| Formula | System | Method | Remark | Core-level Hf 4f7/2 binding energy (from the vacuum level of the adsorbate-free surface, calibrated to one measured line) [eV] |
|---|---|---|---|---|
| hydroxyl-covered monoclinic HfO$_2$(-111) with OH densities of 2.3 nm⁻² (terminal) and 2.3 nm⁻² (bridging) | surface Hf atom (bonded to 6 O, and to Cl of the adsorbate; 1.9 Å below the adsorbate-free surface's top heavy atom; one of 2 alike) beside intact adsorbed TiCl4, surface coverage 0.76 nm⁻² | PBEsol ΔSCF on r2SCAN+rVV10 geometries | its lab check passed, but had no case like this; its calibration, in a metal, may not carry over; a bond of the surface opens; less sure for a transition metal in a compound | 20.97 |